Computed values

According to LAK, Ba2Sr4TiO8 [I4/mmm] has a median optical transition energy E_med of 8.506 eV.